Task: estimate the r2SCAN meta-GGA result for Be2CuScTe4 (I-42m, No. 121).
Answer: single-crystal elastic constant C13 45.27 GPa, single-crystal elastic constant C33 87.99 GPa, single-crystal elastic constant C44 21.32 GPa, ν_VRH 0.338, polycrystalline longitudinal sound velocity 3.981 km/s and transverse sound velocity vt of the polycrystalline aggregate 1.968 km/s

Q: What does GFN1-xTB (tight binding) give for MoW3S7Te (P3m1, No. 156) (remark: doubtful: it relaxed to a cell whose proportions differ from the given one's by over 8%)?
A: The single-crystal elastic constant C13 is 16.31 GPa, the single-crystal elastic constant C33 is 103.8 GPa, the single-crystal elastic constant C44 is 13.04 GPa and the ν_VRH is 0.254.

Q: What does DFT (PBEsol) give for SrPtO3 (P6322, No. 182)?
A: The single-crystal elastic constant C13 is 65.51 GPa, the single-crystal elastic constant C33 is 304.4 GPa, the single-crystal elastic constant C44 is 45.69 GPa, the ν_VRH is 0.312, the polycrystalline longitudinal sound velocity is 4.623 km/s and the transverse sound velocity vt of the polycrystalline aggregate is 2.417 km/s.

Task: estimate the DFT (PBEsol) result for γ-MoC (P-6m2).
Answer: single-crystal elastic constant C13 179.3 GPa, single-crystal elastic constant C33 895.9 GPa, single-crystal elastic constant C44 275.3 GPa, ν_VRH 0.221, polycrystalline longitudinal sound velocity 8.995 km/s and transverse sound velocity vt of the polycrystalline aggregate 5.380 km/s
As measured, MoC (hexagonal) has a Poisson's ratio of 0.204.

Task: estimate the DFT (PBEsol) result for CoRuAl (P3m1, No. 156).
Answer: single-crystal elastic constant C13 101.5 GPa, single-crystal elastic constant C33 372.1 GPa, single-crystal elastic constant C44 93.86 GPa, largest atomic spin magnetic moment 1.674 μ_B, ν_VRH 0.279 and polycrystalline longitudinal sound velocity 6.382 km/s

Task: estimate the DFT (PBEsol) result for Li2Lu2Pd2PbSi (R3m, No. 160).
Answer: single-crystal elastic constant C13 50.72 GPa, single-crystal elastic constant C33 189.0 GPa, single-crystal elastic constant C44 36.48 GPa, ν_VRH 0.299, polycrystalline longitudinal sound velocity 3.974 km/s and transverse sound velocity vt of the polycrystalline aggregate 2.126 km/s

Task: estimate the HSE06 hybrid DFT result for RhPdIn2 (P4/mmm, No. 123) (initial structure: P4/mmm, variant 2).
Answer: single-crystal elastic constant C13 137.9 GPa, single-crystal elastic constant C33 165.5 GPa, single-crystal elastic constant C44 70.75 GPa, energy per atom referenced to form 1 in space group P4/mmm -10.61 meV per atom, ν_VRH 0.369 and polycrystalline longitudinal sound velocity 4.369 km/s

Task: estimate the r2SCAN meta-GGA result for MnCu14Al (P4/mmm).
Answer: single-crystal elastic constant C13 134.3 GPa, single-crystal elastic constant C33 189.4 GPa, single-crystal elastic constant C44 92.20 GPa, largest atomic spin magnetic moment 4.061 μ_B, ν_VRH 0.333 and polycrystalline longitudinal sound velocity 5.187 km/s